Computed values

SrPb (#63)
functional: r2SCAN+rVV10
transport spin polarisation P_t (negative for minority spin): 0.0 %
RMS Fermi velocity v_F,rms: 5.83 10⁵ m/s
smallest principal plasma frequency: 2.04 eV
ρλ: 36.7 10⁻¹⁶ Ω m²
ρλ along the best axis: 26.9 10⁻¹⁶ Ω m²
product of bulk resistivity and mean free path along the least favourable axis: 62.7 10⁻¹⁶ Ω m²

AuAlGeSe₄ (#7), element: Au
functional: a learned potential, harmonic, on a structure that the potential relaxed and DFT didn't
lowest Γ-point optical phonon frequency from a machine-learned potential (negative if imaginary): 17 cm^-1
MLIP highest zone-center phonon frequency without the non-analytical correction: 376 cm^-1
minimum phonon frequency over cell-doubling q-points with a machine-learned interatomic potential (negative values denote imaginary frequencies): 13 cm^-1
imaginary soft-mode frequency from an ML potential (most negative value, 0 if none): 0 cm^-1
MLIP maximum phonon frequency: 394 cm^-1
average phonon frequency from a machine-learning interatomic potential: 171 cm^-1

Mg₂CdAs₂ (#164)
functional: r2SCAN+rVV10
ρ: 4.74 g cm⁻³
decomposition energy ΔE_d (compound minus competing phases): 59 meV per atom
E_coh: 2.73 eV/atom

CsRh₂As₂ (#139), wavelength: 633, thickness: 10
functional: r2SCAN+rVV10, from the optical spectrum
intraband plasma energy ħω_p: 3.32 eV

Tl₂TeS₂ (#36)
functional: r2SCAN+rVV10
formation energy from the elements: -0.28 eV/atom

barium tetrafluoroborate (Ba(BF₄)₂) (#12)
functional: HSE06
calculated E_g: 10.62 eV

Bi(TeO₃)F (#14)
functional: r2SCAN+D4
static dielectric constant κ: 24.8

Sc₃CdC (#221)
functional: PBEsol
ρ: 4.69 g cm⁻³
total density of states (TDOS) at E_F: 1.19 per eV per atom